Formula	Case	Method	Remark	Bader effective charge of the Te being attacked [e]	AIM charge on the departing oxygen atom [e]
non-crystalline TeO2	reaction Te-O + HF → Te-F + H-O of one molecule with one Te-O bond, at a single typical bond 1.91 Å long, where the attacked tellurium has 3 Te–O bonds and the leaving oxygen has 2 O–Te bonds 131° apart, ahead of the molecule's arrival	r²SCAN+rVV10	a learned potential made the glass	2.27	-1.20